Simulation summary

| formula | space group | case | theory | remark | result | observed |
|---|---|---|---|---|---|---|
| AgAsO3 | F-43m | (1 1 0) surface plane | r²SCAN | - | γ_surf 0.80 J/m^2 | - |
| Mg7ScSnY | P4/mmm | - | r²SCAN | the magnetic order is undecided | magnetic moment 0.00 μ_B/atom | - |
| Cs2F5GdHNa | P3m1 | - | HSE06 | - | theoretical minimum direct band gap 5.24 eV | - |
| SrMgSi2O6 | C2/c | (111) surface | r²SCAN | - | γ_surf 1.08 J/m^2 | - |
| Mn4NiO5 | I4/m | (0 0 1) surface plane, slab: large | learned potential, on a structure that it relaxed and DFT didn't | - | MLIP adsorption energy of CO at the MLIP-relaxed geometry, without DFT relaxation -0.49 eV | - |
| HfLaO6Ta | P312 | - | HSE06 | - | theoretical band gap E_g 5.97 eV | - |
| Li2V4O11 | C2/m | (100) surface | r2SCAN+U+rVV10 | - | γ_surf 0.30 J/m^2 | - |
| MgO | R-3m | - | r²SCAN | - | bulk modulus K 165 GPa | MgO (Fm-3m): bulk modulus = 167 GPa (300 K) |
| Ta2Th | P63/mmc | - | r²SCAN | - | bulk modulus K 129 GPa | - |
| AlAuTi | P63/mmc | - | r²SCAN | - | volumetric mass density 9.19 g/cm^3; energy relative to the most stable decomposition products -33 meV per atom; crystal binding energy relative to isolated atoms 4.46 eV atom⁻¹; D(E_F) 0.57 per eV per atom | - |
| Ti5In2B8 | P-3m1 | - | r²SCAN | - | magnetic moment 0.00 μ_B/atom | - |
| InLa3O6 | R-3 | - | r²SCAN | - | electron self-trapping energy 0.46 eV; depth of the electron polaron state below the conduction band minimum 1.99 eV; E_ST (electron localised on a metal or metalloid) 0.46 eV | - |
| AgThZn | P63/mmc | - | r²SCAN | - | volume 22.1 Å^3/atom | - |
| CaLa2SnO6 | P21/c | - | r2SCAN+rVV10 | - | volumetric mass density 6.23 g/cm^3; energy relative to the most stable decomposition products -12 meV per atom; crystal binding energy relative to isolated atoms 6.31 eV atom⁻¹ | - |
| WTc3 | P63/mmc | - | r²SCAN | - | heat of formation 0.14 eV atom⁻¹ | - |
| AlNb6Tc7 | R-3 | (21-31) surface plane | r²SCAN | - | γ_surf 3.13 J/m^2 | - |
| CaAl2ThO6 | R32 | - | HSE06 | - | theoretical minimum direct band gap 6.66 eV | - |
| Cu2CdSiTe4 | I-4 | - | HSE06 | - | volume 28.4 Å^3/atom | - |
| LiMgNaSbSe4Tl | P63mc | - | r²SCAN | - | heat of formation -0.95 eV atom⁻¹ | - |
| NaNdS2 | R-3m | - | the study of doping limits (r2SCAN, against HSE06's band edges) | - | p-type doping limit above the VBM 0.87 eV; n-type Fermi-level limit below E_C -0.25 eV | - |
| Ti2W | P-3m1 | (01-12) surface plane | r²SCAN | - | γ_surf 2.32 J/m^2 | - |
| AuNb6Pd | Pm-3 | - | r²SCAN | - | average formation energy E_f for a vacancy set 2.23 eV | - |
| CoLi2N | P-3m1 | - | r²SCAN | - | bulk modulus K 76 GPa | - |
| KLa2Te3 | P-3m1 | - | r2SCAN+rVV10 | - | bulk modulus K 36 GPa | - |
| VW8In | I4/mmm | - | r²SCAN | - | weighted surface energy γ̄ (Wulff shape) 1.20 J/m^2; percentage area of the main crystallographic form in the equilibrium habit 74 %; flatness of the minimum-surface-energy crystal shape 5.47; elongation of the Wulff polyhedron 1; sphericity Ψ of the equilibrium particle shape 0.59; ΔE_f (5 nm particle) 0.265 eV atom⁻¹ | - |
| BrInPb2Te2 | P21/m | - | r2SCAN+rVV10 | - | bulk modulus K 33 GPa | - |
| Ta3B2C2 | P63/mmc | - | r²SCAN | - | bulk modulus K 327 GPa | - |
| Hf6La2N15Y5 | Cm | - | r²SCAN | - | heat of formation -1.90 eV atom⁻¹ | - |
| GaGeYZn | P-3m1 | (01-12) surface plane | r²SCAN | - | WF 4.17 eV | - |
| Hf5Ir3B | P63/mcm | (20-21) surface | GGA-PBEsol | - | γ_surf 2.19 J/m^2 | - |
| CaMg7O8 | Fm-3m | - | r²SCAN | - | heat of formation -2.94 eV atom⁻¹ | - |
| Hf3InNi4Sn3Ta | P-4m2 | - | HSE06 | - | theoretical minimum direct band gap 0.44 eV; theoretical energy gap including spin-orbit interaction 0.34 eV | - |